| Crystal | Symmetry | System | Theory | Remark | Result |
|---|---|---|---|---|---|
| Hf2Ti4NbN7 | I4mm | - | r2SCAN+SOC | - | electronic density of states near the Fermi level (within about 0.4 eV) 0.401 states/eV per atom |
| CaLaAgSe3 | P21/m | As substituting for Se (next to 1 Ag), 1 in 12 | DFT-LDA | - | calculated widest DOS gap near the Fermi level E_F 0.567 eV; calculated HOMO-LUMO gap 0.000 eV |
| WMoRu5Co | Amm2 | Vac_Ru[0] defect (site 1 of 3), vs. pure elements, 32 atoms/cell | HSE06 hybrid DFT | doubtful: it includes the strain energy of another functional's geometry | ΔE_f 3.36 eV |
| Mg5Rh4In | P4/mmm | (110) surface plane, 8.8 Å thick | HSE06 hybrid DFT | - | electronic density of states near the Fermi level (within about 0.2 eV) 0.384 states/eV per atom |